We ran r²SCAN on PdAgAu2 (P4/mmm) and found that its number of electrons in occupied 4d states per Pd atom is 9.4, its Pd 4d-band center vs. EF (occupied states) is -2.10 eV, its number of electrons in occupied 4d states per Ag atom is 9.9, its Ag 4d-band center vs. EF (occupied states) is -4.56 eV, its number of electrons in occupied 5d states per Au atom is 9.8 and its Au 5d-band center vs. EF (occupied states) is -4.18 eV.
We ran r²SCAN+rVV10 on Sn2Se3 (Cc) and found that its number of electrons in occupied 5s states per Sn atom is 1.6, its mean energy of the filled tin 5s states measured from the valence band edge is -6.81 eV, its number of electrons in occupied 5p states per Sn atom is 1.9, its number of electrons in occupied 4p states per Se atom is 4.5 and its mean energy of the filled selenium 4p states measured from the valence band edge is -2.67 eV.